Simulation summary

(101)-oriented Zn4Ir2Ca surface [#139], d_slab = 4.1 Å; DFT-LDA; work function: 3.93 eV
(010)-oriented SnCuBa surface [#12], d_slab = 8.7 Å; r²SCAN; work function: 3.26 eV
RhPt8Pd2 [C2/m], (100) surface, 6.8 Å film; GGA-PBEsol; work function: 5.12 eV
(110)-oriented SnAu surface [#62], d_slab = 9.9 Å; WC; work function: 4.31 eV
(10-10)-oriented Ag5Pt surface [#189], d_slab = 17.0 Å; BEEF-vdW; work function: 4.41 eV
(110)-oriented Ru2TiSi surface [#225], d_slab = 14.7 Å; r²SCAN+SOC; work function: 4.34 eV
(010)-oriented Cu3Ni2Pt surface [#8], d_slab = 7.8 Å; BEEF-vdW; work function: 4.81 eV
(101)-oriented Sn3YLa4 surface [#140], d_slab = 11.1 Å; GGA-PBEsol; work function: 3.14 eV
MnCu2Ga [Fm-3m], (110) surface, 8.3 Å film; BEEF-vdW; work function: 4.65 eV
(001)-oriented W2V surface [#139], d_slab = 4.6 Å; HSE; work function: 3.59 eV
(010)-oriented TiZrTe3 surface [#11], d_slab = 5.7 Å; GGA-PBEsol; work function: 4.68 eV
(11-20)-oriented CoFe7 surface [#187], d_slab = 4.9 Å; r²SCAN (remark: doubtful); work function: 4.55 eV
(001)-oriented W6Ta5Hf surface [#71], d_slab = 20.5 Å; DFT-LDA; work function: 4.73 eV
(100)-oriented Ga2ZnPdSr surface [#119], d_slab = 4.4 Å; GGA-PBEsol; work function: 3.44 eV
(100)-oriented SnRhIrLaP surface [#129], d_slab = 4.1 Å; r²SCAN; work function: 3.96 eV
(311)-oriented L12 Cu3Pt surface, d_slab = 6.6 Å; r²SCAN; work function: 4.81 eV